First-principles data

HSE06 hybrid DFT run on BaMoF7 (P21/c) finished: maximum absolute site-projected moment within Mo spheres = 0.51 μ_B
HSE06 hybrid DFT run on In2CrWO8 (Cmmm) finished: maximum absolute site-projected moment within Cr spheres = 1.75 μ_B
HSE06 hybrid DFT run on (NH4)2Mn(H2P2O7)2·2H2O (P-1) finished: maximum absolute site-projected moment within Mn spheres = 4.28 μ_B
HSE06 hybrid DFT run on Bi2Cs3 (C2/c) finished: maximum absolute site-projected moment within Bi spheres = 0.15 μ_B